Computed values

Na<sub>3</sub>Bi (space group No. 225), holes | r2SCAN with spin–orbit coupling (remark: The undoped crystal's own electrons and holes change the coefficient by 10 μV/K or more up to 10¹⁹ per cm³ at 300 K, up to 10²⁰ at 600 K and up to 10²⁰ at 900 K, and the second set's often at heavier doping and lower temperature too. Those values, of which some even have their sign reversed, hang on the gap, and on giving electrons and holes the same relaxation time. r2SCAN can close a real gap. HSE06 gives these bands no gap) | thermopower S with 1e+18 carriers/cm³ at 300 K -49 μV/K | thermopower S with 1e+19 carriers/cm³ at 300 K 142 μV/K | thermopower S with 1e+20 carriers/cm³ at 300 K 140 μV/K | thermopower S with 1e+21 carriers/cm³ at 300 K 49 μV/K
Y2Ge2O7 (space group C2/m), electrons | r2SCAN with spin–orbit coupling | thermopower S with 1e+18 carriers/cm³ at 300 K -393 μV/K | thermopower S with 1e+19 carriers/cm³ at 300 K -204 μV/K | thermopower S with 1e+20 carriers/cm³ at 300 K -64 μV/K